tungsten nitride WN in Pm-3m, K at an interstitial site (K_i) / PBEsol on r²SCAN geometries (remark: not checked against measurements) / dissolution energy of K, referenced to bulk K 5.71 eV
C-type Y2O3, Hf–F defect pair (Hf_Y–F_O), Y site (6 × O, 2.25–2.33 Å), q = 0 / DFT-r2SCAN (remark: such values missed their lab check) / ΔE_B(O 1s) w.r.t. perfect bulk (initial-state approx., 1 atom, 3.7 Å from defect center) -0.18 eV / ΔE_B(O 1s) w.r.t. perfect bulk (initial-state approx., 1 atom, 3.8 Å from defect center) -0.29 eV / ΔE_B(O 1s) w.r.t. perfect bulk (initial-state approx., 1 atom, 4.1 Å from defect center) 0.41 eV / ΔE_B(O 1s) w.r.t. perfect bulk (initial-state approx., 1 atom, 4.7 Å from defect center) -0.21 eV
Ru in P6_3/mmc, Ti on one Ru site paired with F displaced from the center of a second, vacant Ru site, supercell size: 96 sites / DFT-r2SCAN (remark: not checked against measurements; may include binding to the vacancy beside F; the interaction reaches far, so further shells and periodic images may matter; only an order of magnitude, with no vibrational entropy) / log₁₀ K_eq for the pairing reaction X + Y ⇌ XY at 100 °C (dilute limit, concentrations normalized per host atom) 13.6 / log₁₀ K_eq for the pairing reaction X + Y ⇌ XY at 400 °C (dilute limit, concentrations normalized per host atom) 7.8
baddeleyite-type HfO2, W at an interstitial site (W_i), total magnetic moment 0 μB for q = +2 and 1 μB for q = +1 / DD-r²SCAN + one-dimensional multiphonon theory with HSE06 coupling (remark: a lower electronic state was found; depends on where the coupling is taken; such values missed their lab check badly, and real capture can be far faster) / direct multiphonon-emission cross section for conduction-band electron capture at 300 K, q = +2 2.6e-16 cm²
4H-SiC, substitutional vanadium impurity at the Si site complexed with C on the Si site, 4H polytype, charge -1, spin 1, on the quasi-cubic site of Si and the quasi-cubic site of Si, about C1 symmetry, nucleus: V with 4 C at 2.01 to 2.05 Å, part of the defect and with the most spin / r²SCAN on HSE06 geometries / Voronoi spin population of the atom 1.799 electrons
a-In–Ga–Zn–O with cation ratio In:Ga:Zn = 2:1:3, O atom (bonded to 1 In, 1 Ga and 1 Zn; 3.61 Å from the defect) at an O vacancy with two H 3.6 and 3.9 Å away (charge +2; as one H on metal and a hydroxyl; the missing O was bonded to 1 In and 3 Zn; the metals nearest to the vacant site are Zn at 1.7 Å, Zn at 2.2 Å, Zn at 2.2 Å, In at 2.5 Å and Zn at 3.0 Å) / LAK on r²SCAN geometries (remark: such values missed their lab check; a learned potential made the glass) / ¹⁷O quadrupolar coupling constant C_Q 4.00 MHz
outward diffusion of C at the Al-terminated θ-CuAl2(001) surface, 1.4 C atoms/nm², from its most stable site up to 2.15 Å deep to that on the surface / r²SCAN+rVV10 on rescaled rev-vdW-DF2 geometries (remark: not checked against measurements; a lower minimum on the inner side makes the barrier from there higher; the highest saddle may be that of a move along the surface; not the effective barrier, as the route passes a lower minimum that would trap the atom) / E_TS − E_IS without zero-point energy 0.77 eV
surface reaction cyclo[CH(SiH3)CHCHCHCH]* -> cyclo[CH(SiH2)CHCHCHCH]* + H* on the (110) face of tetragonal MoSi2, Mo/Si-terminated / RPBE//rev-vdW-DF2 (remark: an earlier saddle may be higher) / activation energy (E_a) relative to the adsorbed reactant state 0.09 eV / E_TS − E(gas-phase reactant) -0.65 eV
elementary step CpH* → (Cp)* + H* over Cu(111) / rev-vdW-DF2 (remark: this method missed its lab check) / activation energy (E_a) relative to the adsorbed reactant state 0.63 eV / E_TS − E(gas-phase reactant) 0.02 eV
zircon-type ZrSiO4, Al–Al defect pair (Al_Si–Al_Si), charge -1, spin 1/2, about Cs symmetry, nucleus: O with 1 Si at 1.63 Å and 2 Zr at 2.13 to 2.32 Å, 2.79 Å from the atom with the most spin, mean of 2 alike / DD-PBE0 on HSE06 geometries (remark: this charge is never the stable one) / isotropic ¹⁷O HFCC -4.97 MHz / A_dip(¹⁷O) (A∥ = A_iso + 2A_dip) -5.18 MHz / Voronoi spin population of the atom 0.027 electrons
Os-Al compound OsAl in Pm-3m, vacancy-mediated Zr diffusion, Al-site substitutional–vacancy pair, vacancy also on the Al site / RPBE on r²SCAN geometries (remark: not checked against measurements; an upper bound; activation energies built on it missed their lab check) / migration barrier in all three dimensions 3.76 eV / highest transition-state energy among the impurity hops, referenced to the ground-state impurity–vacancy complex 3.76 eV
dissociation of adsorbed SiH3CH3 into SiH2CH3* and H* on Si-terminated NbSi2(10-12) bearing 3.9 N(CH3)2 per nm², slab area 1.53 × 10⁻¹⁴ cm² per cell / optB88-vdW//rev-vdW-DF2 (remark: not checked against measurements; an adsorbed state may be short-lived; the surface itself rearranges) / ΔE_r (each adsorbed species calculated separately) -0.39 eV
zincblende ZnS(110) surface with one H2S adsorbed per surface Zn atom and 1/3 of the molecules dissociated to SH + H, loss peak (mostly the scissor of SH2 bonded to Zn; the higher in wavenumber of 2 such) in the infrared difference spectrum (after less before, reacting groups only, field normal to the surface, 20 cm-1 line width) of the step S-H* + MoO2Cl2 → S-MoO2Cl* + HCl, computational cell 1.2 nm² in area / r²SCAN+rVV10 (remark: the product may have lower forms) / wave number (harmonic) 1170 cm⁻¹
polar Pca2_1 Hf0.5Zr0.5O2(001) slab between the O faces of two RuO2(100) electrodes shorted together, 8 cation planes thick, ordered alloy, rutile RuO2 strained to fit the film, abrupt single-domain model, polarization counted from cubic fluorite, with 1/2 O added for each outermost cation at its top interface / PBEsol with a finer k-mesh on r²SCAN+rVV10 geometries (remark: not checked against measurements) / energy difference between polarization states (up minus down) -0.72 J/m2
monoclinic ZrO2, Si–Ge defect pair (Si_Zr–Ge_Zr), charge +1, spin 1/2, about C1 symmetry, nucleus: Zr with 7 O at 2.04 to 2.27 Å, 2.25 Å from the atom with the most spin / DFT-HSE06 (remark: the isotropic part is numerically unsure by about 3 MHz; the isotropic part lacks core polarization) / ⁹¹Zr principal hyperfine coupling constant of smallest magnitude 5.16 MHz / intermediate-magnitude principal value of the ⁹¹Zr hyperfine tensor 5.57 MHz / largest-magnitude principal value of the ⁹¹Zr hyperfine tensor 6.22 MHz
dehydrated a-SiO2 (strained, exposed Si sites, 1.4 free OH nm⁻²), Cl atom (bonded to Ta; one of 5 alike) of intact adsorbed TaCl5, surface coverage 0.69 nm⁻² / HSE06 ΔSCF on r²SCAN+rVV10 geometries (remark: not checked against measurements; one small patch, and a learned potential made the glass; the surface is metastable, as it has a lower form; at best metastable, as a reacted form is lower; a bond of the surface opens) / Cl 2p3/2 core-level shift vs. the mean of the 5 Cl atoms bonded to Ta in gas-phase TaCl5 -2.83 eV